## monoclinic SnGe$_4$Si (Cm, monoclinic), neutral Sn-on-Ge antisite (site 8 of 8), 36-atom cell, from the pure elements
PET-OMAD-S (machine-learned potential) results
formation energy: 0.15 eV